Computed values

We ran HSE on neutral interstitial carbon (C_i) in La2H5 [I41/amd] (28-site supercell) and found that its density of states within about 0.4 eV of the Fermi level is 0.004 states/eV per atom.

When cubic scandium(III) nitride is calculated with optB88-vdW, the density of states within about 0.4 eV of the Fermi level is 0.033 states/eV per atom.

When Ga3InAg4La2 [P-4m2] is calculated with HISS, the density of states within about 0.4 eV of the Fermi level is 0.480 states/eV per atom.

When neutral antisite silver on the indium sublattice (Ag_In) (next to 3 Ag, 3 Au, 3 In and 2 Ni) in In2AgAuNi [P3m1] (30-site supercell) is calculated with HSE, the density of states within about 0.4 eV of the Fermi level is 0.371 states/eV per atom.

We ran r²SCAN on a neutral V vacancy in VF3 [Pm-3m] (32-atom cell) and found that its density of states within about 0.4 eV of the Fermi level is 0.313 states/eV per atom, its spin polarisation near the Fermi level is 100 %, its net spin moment of the cell is 11 μB and its largest spin moment on one atom is 1.738 μB.

When Pb substituting for Sb in Sc2Ti2BiSb [I4mm] (1 in 5) is calculated with SG4, the density of states within about 0.4 eV of the Fermi level is 1.129 states/eV per atom.

We ran GGA-PBEsol on WRb2ClI3Br2 [Cm] and found that its density of states within about 0.4 eV of the Fermi level is 0.790 states/eV per atom, its shear modulus (Hill average) is 5.29 GPa, its Young's modulus (Hill average) is 13.85 GPa, its highest zone-centre vibration of the computed cell is 303.8 cm⁻¹, its Poisson's ratio (Hill average) is 0.310 and its longitudinal speed of sound in a polycrystal is 1.962 km/s.

We ran TM on Ti3Zn3N [Fd-3m] and found that its density of states within about 0.4 eV of the Fermi level is 0.700 states/eV per atom.

When Ru2Te3 [R-3] is calculated with HSE, the density of states within about 0.4 eV of the Fermi level is 0.429 states/eV per atom.

We ran HSE on a lutetium dopant on a platinum site (Lu_Pt) in Cu3Pt [Pm-3m] (on 1 of 8 sublattice sites) and found that its density of states within about 0.4 eV of the Fermi level is 0.244 states/eV per atom.

We ran EV93 on neutral antisite nitrogen on the arsenic sublattice (N_As) in GaIn3N2As2 [Amm2] (32-site supercell) and found that its density of states within about 0.4 eV of the Fermi level is 0.116 states/eV per atom.

When Cr3Zr2Si [P63/mmc] is calculated with r²SCAN, the density of states within about 0.4 eV of the Fermi level is 0.873 states/eV per atom.

We ran r2SCAN+SOC on SrPt4B [P6/mmm] and found that its density of states within about 0.4 eV of the Fermi level is 0.496 states/eV per atom.

When a platinum dopant on a nickel site (Pt_Ni) in Al2NiIr2MnTi2 [P-4m2] (on 1 of 4 sublattice sites) is calculated with HSE, the density of states within about 0.4 eV of the Fermi level is 0.215 states/eV per atom.

When a neutral aluminum vacancy (V_Al) in AlFeSi [I4mm] (27-site supercell) is calculated with HSE12s, the density of states within about 0.4 eV of the Fermi level is 0.196 states/eV per atom, the spin polarisation near the Fermi level is 6.40 %, the net spin moment of the cell is 14.24 μB and the largest spin moment on one atom is 2.446 μB.

When a zinc dopant on a palladium site (Zn_Pd) in PdRh2Nb [P4/mmm] (on 1 of 8 sublattice sites) is calculated with DFT-LDA, the density of states within about 0.4 eV of the Fermi level is 0.596 states/eV per atom.

When an iron dopant on a manganese site (Fe_Mn) (site 2 of 4) in Mn8WNb3 [P3m1] (on 1 of 24 sublattice sites) is calculated with GGA-PBEsol, the density of states within about 0.4 eV of the Fermi level is 1.392 states/eV per atom, the spin polarisation near the Fermi level is -1.03 %, the net spin moment of the cell is 0.116 μB and the largest spin moment on one atom is 0.618 μB.

When a neutral cobalt vacancy (V_Co) in CoHf3 [Cmcm] (24-site supercell) is calculated with GGA-PBEsol, the density of states within about 0.4 eV of the Fermi level is 1.191 states/eV per atom.

When a zinc dopant on a tin site (Zn_Sn) (site 3 of 3) in Sn4Pt3La2Mg [C222] (on 1 of 12 sublattice sites) is calculated with r²SCAN, the density of states within about 0.4 eV of the Fermi level is 0.432 states/eV per atom.

When neutral antisite iridium on the aluminum sublattice (Ir_Al) (13-fold site) in Al4CoIr2 [R-3m] (28-site supercell) is calculated with r²SCAN, the density of states within about 0.4 eV of the Fermi level is 0.545 states/eV per atom.

When Ni9Pt2Co [P4/mmm] is calculated with GGA-PBEsol, the density of states within about 0.4 eV of the Fermi level is 1.435 states/eV per atom, the spin polarisation near the Fermi level is -57.00 % and the largest spin moment on one atom is 1.844 μB.

We ran HISS on neutral antisite copper on the nickel sublattice (Cu_Ni) in Cu5Ni [Amm2] (36-site supercell) and found that its density of states within about 0.4 eV of the Fermi level is 0.239 states/eV per atom.

When a freestanding sheet of TaHfS2TeSe is calculated with GGA-PBEsol, the density of states within about 0.4 eV of the Fermi level is 0.389 states/eV per atom and the energy of mixing from HfTaS2Se2 and HfTaS2Te2 as such sheets is 3.477 meV/atom.

When neutral antisite cadmium on the zirconium sublattice (Cd_Zr) in Cd3Zr [Pm-3m] (32-site supercell) is calculated with DFT-LDA, the density of states within about 0.4 eV of the Fermi level is 0.703 states/eV per atom.